DFT results

We ran ωB97M-V/SMD//B3LYP-D4 with no outer waters on [Bi(C$_{6}$H$_{4}$O$_{2}$)(H$_{2}$O)$_{3}$]⁺(aq) (roughly square pyramidal, singlet, ligand bound by 2 phenolic O; ligand, in any protonation state: catecholate) and found that its lowest Wiberg bond order from Bi to the ligand's phenolic O is 0.57, its highest Wiberg bond order from Bi to the ligand's phenolic O is 0.62, its Bi–O$_{w}$ Wiberg bond index (min) is 0.20 and its Bi–H₂O Wiberg bond order (highest value) is 0.25.